polar orthorhombic (Pca21) Hf0.5Zr0.5O2 with Ca on 6.25% of the cation sites and compensating vacancies on 3.12% of the O sites, clamped to the polar phase's (111) plane at 0% biaxial strain, in its own lowest orientation, one quasi-random Hf15Zr15Ca2O62 cell by HSE06 on r2SCAN+rVV10 geometries (remark: not checked against measurements) -> computed band gap Eg (counting any defect levels) 5.1 eV
wurtzite-type AlN containing 2.08 at.% substitutional arsenic on an anion basis, no applied stress, Al48N47As supercell, polarity inversion in 48 f.u. via the lowest-energy unconstrained route found by HSE06 on r2SCAN+rVV10 geometries -> computed band gap Eg (at the transition state) 4.1 eV
reaction of WOCl2I2 with HI to form WOClI3 and HCl in the gas phase by transition-state theory with Eckart tunneling on r2SCAN-D4//ωB97X-D3(BJ) (remark: the same calculation in ωB97M-V missed its lab check on rates) -> decadic logarithm of the reaction rate constant in cm³ per molecule per second at 100 °C in the high-pressure limit -20.1, decadic logarithm of the reaction rate constant in cm³ per molecule per second at 200 °C in the high-pressure limit -18.7, decadic logarithm of the reaction rate constant in cm³ per molecule per second at 300 °C in the high-pressure limit -17.8, decadic logarithm of the reaction rate constant in cm³ per molecule per second at 400 °C in the high-pressure limit -17.1
(0001) face of hexagonal-phase La2O3 after hydroxylation, with OH at an areal density of 10.0 nm⁻², N atom (in C6H18N3Ti; bonded to 2 C and Ti; accepting an H bond from O; one of 3 alike) of the adsorbed product of the step O-H* + Ti(NMe2)4 → O-Ti(NMe2)3* + HNMe2, coverage 0.83 × 10¹⁴ cm⁻² by PBEsol ΔSCF on r2SCAN+rVV10 geometries (remark: not checked against measurements; one of several forms of this termination; the surface is metastable, as it has a lower form; the product may have lower forms; a little less sure, as it converged slowly) -> ΔEB(N 1s) relative to N bound to 2 C and Ti in TDMAT vapor -1.60 eV